Simulation summary

| Crystal | Symmetry | System | Functional | Remark | Result |
|---|---|---|---|---|---|
| sapphire (Al2O3) | - | Cl on the O site (Cl_O) | r²SCAN | the host may rearrange around Cl_O(-1) | metastable charge-state transition level (0/-1) referenced to the VBM 6.64 eV |
| Ta6MoIr | I4/mmm | (001) face, top layer MoIr, then 2 Ta | r²SCAN | - | work function Φ 4.01 eV |
| Na2LiBe2F7 | P-421m | (110) surface, ending in BeF over 2 F, from the bulk band edges | r²SCAN | - | ionization potential 8.64 eV |
| monoclinic ZrO2 | P21/c | Ga on Zr's site next to Y on Zr's site | HSE | - | metastable charge-state transition level (-1/-2) referenced to the VBM 1.13 eV; metastable charge-state transition level (-1/-2) under the CBM 4.08 eV |
| Mg3ZnO4 | Pm-3m | Li on Mg's site | r2SCAN with HSE06 band edges | - | charge-state transition level (0/-1) referenced to the VBM 0.09 eV; charge-state transition level (0/-1) under the CBM 4.12 eV |
| Ga2AlTe3 | C2/m | - | r2SCAN+rVV10 | - | layer thickness between outermost atomic planes 5.40 Å; bulk interlayer spacing 7.55 Å; shortest interlayer contact distance d_min 4.01 Å |
| monoclinic HfO2 | P21/c | Sr on Hf's site next to Y on Hf's site | HSE | the host may rearrange around Sr_Hf–Y_Hf(0) | net spin moment at charge 0 1 μ_B |
| perovskite FeTiO3 | Pnma | (100) face, top layer 2 O, then O | r2SCAN+U | - | direction-averaged surface stress (tensile positive) 1.4 N/m |